Calculated properties

| compound | space group | case | functional | result |
|---|---|---|---|---|
| Mn3Fe2Ni5 | P4/mmm | +1.5% biaxial strain in the (001) plane | DFT (PBE) | strain perpendicular to the (001) plane -1.695 % |
| Al2GaInSb4 | Cm, #8 | - | DFT (PBEsol) | direction-averaged hole mass mh (harmonic mean) 0.096 m_e |
| Li2VCrO4 | C2/m | +3% uniaxial strain along [001] | HSE06 hybrid DFT | maximum spin magnetic moment on a single atom 2.838 μ_B |
| Bi2O6PbSn | R3, #146 | +2% biaxial strain in the (10-10) plane, other dimensions held | DFT-LDA | nearest-neighbor distance averaged over all atoms 2.172 Å; shortest Sn nearest-neighbour distance 2.069 Å; maximum distance from Sn to its first-shell neighbors 2.152 Å |
| AlB3N4 | Imm2, #44 | - | r2SCAN+rVV10 | lattice constant a 2.633 Å; lattice constant b 12.77 Å; cell length c 4.692 Å; density 2.429 g/cc; nearest-neighbor distance averaged over all atoms 1.496 Å; shortest N nearest-neighbour distance 1.363 Å |
| F5MgSb | P21/c, #14 | -0.8% biaxial strain in the (010) plane | DFT-LDA | average volume per atom 12.9 Å3/atom |
| BaF6Pt | R-3, #148 | - | DFT (PBE) | density 5.070 g/cc; nearest-neighbor distance averaged over all atoms 2.046 Å; lattice constant a 5.651 Å; cell length c 15.86 Å; mean distance between the platinum site and the 6 closest atoms 1.959 Å |
| ordered GaAs0.75Sb0.25 | R3m, #160 | -2.4% biaxial strain in the (0001) plane, other dimensions held | r2SCAN meta-GGA | strain-induced change in total energy 15.77 meV per atom; ⟨σ∥⟩ (tension positive) -4.470 GPa |
| cubic O3PbTi | Pm-3m, #221 | - | GW (G0W0 from LDA) | calculated smallest direct gap 2.814 eV |
| O2SnZn | P3m1, #156 | - | r2SCAN meta-GGA | average volume per atom 16.2 Å3/atom |
| GeO6Si2 | C2, #5 | - | HSE06@PBE | calculated smallest direct gap 7.034 eV |
| Al2LaO6Y | P4/mmm, #123 | +3% biaxial strain in the (001) plane | GW (G0W0 from PBE) | calculated energy gap 4.01 eV |